antiperovskite Mn3IrN (space group Pm-3m) by r²SCAN -> main component Vzz of the EFG tensor at Mn -3.70 ×10²¹ V/m², ηQ(Mn) 0.00, Mn NQCC (absolute value) 29.5 MHz, highest Mn NQR frequency 8.85 MHz, main component Vzz of the EFG tensor at N -0.12 ×10²¹ V/m², ηQ(N) 0.00
LiAgZnF4 (space group Imma) by r²SCAN -> main component Vzz of the EFG tensor at Zn -3.93 ×10²¹ V/m², ηQ(Zn) 0.78, Zn NQCC (absolute value) 11.6 MHz, highest Zn NQR frequency 3.18 MHz